Simulation summary

Within r2SCAN meta-GGA, the (100) surface of BaNiAuP (P4/nmm) (3.9 Å thick film) is found to have a ⟨d$_{NN}$⟩ of 2.550 Å, a slab thickness between the outermost nuclei of 2.674 Å and a minimum nearest-neighbour distance of 2.143 Å.
gadolinium vanadate (I4$_{1}$/amd) was studied in N12, where its calculated largest eigenvalue gap in the neighborhood of the Fermi level equals 2.406 eV and its calculated energy gap between occupied and unoccupied states equals 2.406 eV.
Within DFT-LDA, Si substituting for Al (site 1 of 4) in Al7P6As (Imm2) (1 in 14) (remark: doubtful) is found to have a net spin magnetic moment per cell of 0.011 μB and a highest spin moment of any atom of 0.000 μB.
Within PET-MAD-S 1.6+D3(BJ) (machine-learned potential), ordered Cs$_{0.5}$Na$_{2.5}$Bi (P3m1) is found to have a volume per atom of 36 Å³ per atom.
Fe$_{5}$WSi$_{4}$ (P4/mmm) was studied in DFT (PBEsol), where its lowest zone-centre optic mode frequency (negative when imaginary) equals 80.22 cm^-1.
Within r2SCAN+rVV10, the (11-20) surface of Ti$_{2}$Fe$_{3}$Sb$_{2}$ (R3m) (10.4 Å thick film) is found to have a VBM depth below vacuum of 4.2 eV.
Within DFT (PBEsol), the (100) surface of MgAuZn$_{2}$ (I-4m2) (6.1 Å thick film) (remark: doubtful) is found to have an electronic density of states near the Fermi level (within about 0.2 eV) of 0.420 states/eV per atom.
Neutral H$_{i}$ in ordered W$_{0.5}$Mo$_{0.5}$ (P4/nmm) (supercell of 32 atoms, under tungsten-rich conditions) was studied in PET-MAD-S 1.6 (machine-learned potential), where its formation enthalpy equals 0.7 eV.
Neutral v$_{Hg}$ (site 1 of 3) in Hg$_{3}$Zn$_{5}$S$_{6}$Se$_{2}$ (P3m1) (vs. pure elements, 48 atoms/cell) was studied in r2SCAN+rVV10, where its formation enthalpy equals 1.6 eV.
Ru$_{3}$Ge (P6$_{3}$/mmc) was studied in r2SCAN meta-GGA, where its E$_{form}$ equals 0.1 eV/atom.
As substituting for Ge in GeSi5 (Pm) (1 in 8) was studied in r2SCAN meta-GGA, where its unit-cell edge length a equals 3.862 Å, its lattice parameter b equals 6.354 Å, its c equals 10.21 Å, its ⟨d$_{NN}$⟩ (dopant site, 4-fold coordination) equals 2.442 Å and its lattice volume change on a per-atom basis equals -0.087 %.
Within rev-vdW-DF2, a neutral H interstitial in Hf3ZrSe6Te2 (P2/m) (24-atom cell, from the pure elements) (remark: doubtful: it includes the strain energy of another functional's geometry) is found to have a formation enthalpy of 0.8 eV.
Neutral v$_{Se}$ (site 3 of 6) in ordered WSe$_{1.5}$Te$_{0.5}$ (P3m1) (supercell of 36 atoms) was studied in GW (G0W0 from r2SCAN) (remark: doubtful), where its calculated largest eigenvalue gap in the neighborhood of the Fermi level equals 0.400 eV.
Within HSE06 hybrid DFT, the (10-10) surface of GdPt2In (P63/mmc) (3.9 Å film) (remark: doubtful: it includes the strain energy of another functional's geometry) is found to have a γ$_{surf}$ of 1.7 J m⁻².
Cd$_{Ag}$ (site 1 of 2) in CaAg$_{6}$In$_{6}$ (C2/m) (1 out of 12) was studied in N12, where its electronic density of states near the Fermi level (within about 0.4 eV) equals 0.336 states/eV per atom.
Within r2SCAN+SOC, Ag$_{Ca}$ in CaTi$_{2}$O$_{4}$ (Cmcm) (1 out of 6) (remark: doubtful: it includes the strain energy of another functional's geometry) is found to have a substitution energy of 4.4 eV.
Within DFT (PBEsol), W$_{2}$CrPdN (P4/mmm) is found to have a volume per atom of 13 Å³ per atom.
Neutral H$_{i}$ in WMn$_{2}$Pt$_{9}$ (P4/mmm) (supercell of 24 atoms) was studied in DFT (PBEsol), where its electronic density of states near the Fermi level (within about 0.4 eV) equals 0.683 states/eV per atom, its spin polarisation in the vicinity of the Fermi level equals 24.74 %, its net spin magnetic moment per cell equals 19.61 μB and its highest spin moment of any atom equals 3.862 μB.
Within HSE06 hybrid DFT, HfCoSi$_{2}$ (Cmcm) (remark: doubtful: it includes the strain energy of another functional's geometry) is found to have an E$_{form}$ of -0.6 eV/atom.
Neutral v$_{Zr}$ (site 2 of 2) in ZrCuAl (P-6m2) (supercell of 36 atoms) was studied in HSE06 hybrid DFT, where its electronic density of states near the Fermi level (within about 0.4 eV) equals 0.531 states/eV per atom.
The (10-10) surface of PtPd$_{3}$Te$_{8}$ (P-3m1) (3.5 Å thick film) was studied in PET-OMat-S (machine-learned potential), where its γ$_{surf}$ equals 0.2 J m⁻².
Within DFT-LDA, Sb$_{C}$ (5-fold site) in rhombohedral aluminum carbide (1 out of 27) (remark: doubtful: it includes the strain energy of another functional's geometry) is found to have a substitution energy of 5.9 eV.
Neutral v$_{Pt}$ in Ti$_{3}$PtC$_{2}$ (P6$_{3}$/mmc) (vs. pure elements, 48 atoms/cell) was studied in DFT (PBEsol), where its formation enthalpy equals 2.4 eV.
The (010) surface of W$_{2}$Ga$_{2}$Al$_{7}$ (C2/m) (4.1 Å thick film) was studied in HSE06 hybrid DFT, where its WF equals 3.9 eV.